formula & method & remark & result \\
\hline
Os on Mo's site in free-standing monolayer 2H-MoS2 & r²SCAN+rVV10 & a lower bound, as the guest's own compounds aren't counted; not checked against measurements & defect formation energy in the neutral charge state, Mo-rich limit, hcp Os reference 3.44 eV; defect formation energy in the neutral charge state, S-rich limit, hcp Os reference 0.66 eV \\
Pb on W's site in free-standing monolayer 2H-WS2 & rev-vdW-DF2 & the same atoms are lower as another defect; not checked against measurements & formation energy of the neutral defect referenced to fcc Pb and bcc W 6.80 eV \\
(NO)_Se in free-standing monolayer 2H-WSe$_2$ & HSE & not checked against measurements & formation energy when neutral (from N2 gas, O2 gas and solid Se) 1.54 eV \\
CH on Se's site in free-standing monolayer 2H-MoSe2 & HSE & not checked against measurements & formation energy when neutral (from graphite, H2 gas and solid Se) 2.58 eV \\
substitutional Ta on the Mo site in freestanding 2H-MoTe$_2$ monolayer & r²SCAN+rVV10 & not checked against measurements & neutral formation energy from bcc Ta and bcc Mo -0.16 eV \\
Bi adatom on free-standing monolayer h-BN & HSE & lacks dispersion, which matters here; not checked against measurements & energy of formation when neutral, from solid bismuth 2.28 eV \\